## MgHgS2 (space group P-4m2), on the lattice of CdHgS2
DFT-PBEsol results
remark: without LO-TO splitting
highest zone-center phonon: 312 cm-1